{"compound": "GePb4Sn", "space_group": "Cm", "system": "at 2 GPa", "method": "PBEsol", "average volume per atom [Å3/atom]": 34.9}
{"compound": "Ta2Mo4C3 (tantalum molybdenum carbide)", "space_group": "C2/m", "system": "ordered, space group C2/m, 50% unlike pairs", "method": "r2SCAN", "average volume per atom [Å3/atom]": 13.0}
{"compound": "K2MnF4 (potassium manganese fluoride)", "space_group": "Fmmm", "system": "lattice parameters set to Rb2MnF4 values", "method": "LDA", "magnetic moment per atom [μB per atom]": 0.00}
{"compound": "Ca2F2Te", "space_group": "P-3m1", "system": "biaxially strained by -1.5% in the (11-20) plane, cell otherwise fixed", "method": "r2SCAN+SOC", "E_strain [meV atom⁻¹]": 4.167, "mean in-plane stress (negative in compression) [GPa]": -2.210}
{"compound": "Pb3S2Se2Sn", "space_group": "Pmm2", "system": "ε_[100] = +1.5%, uniaxial", "method": "SOGGA", "average volume per atom [Å3/atom]": 26.2}
{"compound": "BaGdS2 (barium gadolinium sulfide)", "space_group": "R-3m", "method": "SCAN+rVV10", "electronic DOS in a window of about ±0.2 eV centered on the Fermi energy [states/eV per atom]": 0.374, "mean Fermi speed [10⁵ m/s]": 5.963, "spin polarization near the Fermi level [%]": -2.85, "largest single-site spin moment (m_max) [μB]": 6.913}
{"compound": "Pb4GaTaO8 (lead gallium tantalum oxide)", "space_group": "Cmmm", "system": "at 6 GPa", "method": "PBEsol", "average volume per atom [Å3/atom]": 13.6}
{"compound": "Y5LiIn4 intermetallic", "space_group": "P4/mmm", "method": "BLYP", "electronic DOS in a window of about ±0.2 eV centered on the Fermi energy [states/eV per atom]": 0.738}